transition-state theory on rev-vdW-DF2//r²SCAN+rVV10 run on β-Si3N4(0001) with a NH2 coverage of 6.0 nm⁻² and a NH coverage of 6.0 nm⁻², etch step (*N)2(*NH)SiF + HF(g) + NH3(g) → (*N)(*NH)SiF2 + *NH + NH3(g) (HF breaking the Si-N back bond (to *N), with NH3 as the proton's relay), simulation cell with a 1.50 nm² cross-section parallel to the surface (remark: r2SCAN+rVV10 missed its lab check on barriers; a higher saddle may lie on the way; the saddle covers only a later part of the step) finished: log10 of the rate constant of crossing the barrier in s⁻¹ (from the adsorbed state, 25 °C) = -9.7, log10 of the rate constant of crossing the barrier in s⁻¹ (from the adsorbed state, 250 °C) = -0.1, log10 of the rate constant of crossing the barrier in s⁻¹ (from the adsorbed state, 600 °C) = 5.0
transition-state theory on r²SCAN+rVV10 run on α-cristobalite SiO2(101) at a hydroxyl coverage of 4.9 nm⁻² (one OH per silanol Si), reaction OH* + AcOH → OAc* + H2O (surface group's replacement), calculated in a cell of 1.63 square nanometers (remark: not checked against measurements) finished: log10 of the rate constant of crossing the barrier in s⁻¹ (from the adsorbed state, 400 °C) = 3.4
transition-state theory on HSE06-D3(BJ)//r²SCAN+rVV10 run on hydroxylated α-Al2O3(0001), with 15.3 bridging OH per nm², reaction O-ZrCl3* + H2O → O-ZrCl2(OH)* + HCl (co-reactant's ligand exchange; following O-H* + ZrCl4 → O-ZrCl3* + HCl; the grafted Zr is bonded to one O and two OH of the surface), 1.37 nm² cell (remark: r2SCAN+rVV10 missed its lab check on barriers; the products lie above the transition state) finished: log10 of the rate constant of crossing the barrier in s⁻¹ (from the adsorbed state, 300 °C) = 7.4, log10 of the rate constant of crossing the barrier in s⁻¹ (from the adsorbed state, 400 °C) = 8.4
transition-state theory on r²SCAN+rVV10 run on dimerized silicon (100)-(2×1) with one Si–H bond per dimer atom, reaction Si-H* + Al(NMe2)3 → Si-Al(NMe2)2* + HNMe2 (ligand exchange on a hydrogen-ended surface), calculated in a cell of 1.18 square nanometers (remark: not checked against measurements) finished: log10 of the rate constant of crossing the barrier in s⁻¹ (from the adsorbed state, 100 °C) = 2.9, log10 of the rate constant of crossing the barrier in s⁻¹ (from the adsorbed state, 200 °C) = 5.0, log10 of the rate constant of crossing the barrier in s⁻¹ (from the adsorbed state, 300 °C) = 6.4, log10 of the rate constant of crossing the barrier in s⁻¹ (from the adsorbed state, 400 °C) = 7.3
transition-state theory on RPBE//r²SCAN+rVV10 run on otherwise unpassivated Ge(001)-(2×1), reaction PHC(CH3)3* → PC(CH3)3* + H* (decomposition of an adsorbed fragment; the group's H moves to a surface Ge atom that is bonded to its site, and its P atom bonds to a surface Ge atom that is bonded to its site) at neighbouring atoms of two dimers in one row (Ge-PHC(CH3)3 and Ge-H), cell cross-section 2.56 nm² parallel to the surface (remark: r2SCAN+rVV10 missed its lab check on barriers) finished: log10 of the rate constant of crossing the barrier in s⁻¹ (300 °C) = 5.1, log10 of the rate constant of crossing the barrier in s⁻¹ (400 °C) = 6.3, log10 of the rate constant of crossing the barrier in s⁻¹ (500 °C) = 7.2
transition-state theory on HSE06-D3(BJ)//r²SCAN+rVV10 with a CCSD(T) cluster correction run on otherwise hydrogen-terminated Si(001) 2x1 surface with rebonded SB-type steps, reaction CH3* + H* → CH4(g) (recombinative desorption) at two neighbouring rebonded atoms at a step's foot (Si-CH3 and Ge-H), cell cross-section 4.73 nm² parallel to the surface (remark: r2SCAN+rVV10 missed its lab check on barriers; a state with two lone dangling bonds may have a lower, spin-polarized form) finished: log10 of the rate constant of crossing the barrier in s⁻¹ (400 °C) = -8.8, log10 of the rate constant of crossing the barrier in s⁻¹ (600 °C) = -3.7, log10 of the rate constant of crossing the barrier in s⁻¹ (800 °C) = -0.6, log10 of the rate constant of crossing the barrier in s⁻¹ (1000 °C) = 1.6